First-principles data

mBEEF gives phosphorus-site selenium (SeP) in KMoPO5Cl in P4/nmm, tetragonal (1 in every 4 substituted) (remark: doubtful: it includes the strain energy of another functional's geometry) a substitution energy of 6.07 eV.
MACE-MPA-0 (machine-learned potential) gives phosphorus-site sulfur (SP) in HfZrAsP in P-6m2, hexagonal (1 in every 8 substituted) a substitution energy of 0.11 eV.